Computed values

Compound, Space group, Functional, Remark, Elastic Debye temperature θ_D [K]
ordered Ga₀.₅Al₀.₅BP₂, "Amm2, #38", MACE-MPA-0+D3(BJ) (machine-learned potential), -, 504.5
ordered Ba₀.₈₇₅Ca₀.₁₂₅O, "P6̄m2, #187", rigid-ion Morse (force field), -, 257.2
BaPH, "R3m, #160", PBEsol, -, 255.4
FeAlO₄, "P2₁/c, #14", r²SCAN, not the ground state, 851.5